First-principles data

With HSE06+D3(BJ), we obtain for cubic ordered Sn0.5Si0.5O2 (space group No. 216) (on the lattice of TiSiO4) a calculated E_gap of 5.6 eV.

Experimentally, SiO2 (quartz, P3121) at ambient pressure has a band gap of 9.0 eV (approximate). Calculations on high quartz (silicon dioxide) (at 5 GPa) with HSE06 yield a calculated E_gap of 7.4 eV.

Calculations on Hf3Zr (space group Pmm2) (at 2 GPa) with PBE+SOC yield a calculated E_gap of 0.0 eV.

With LDA, we obtain for hexagonal Co3Ge2SiZr3 (space group No. 189) a calculated E_gap of 0.0 eV.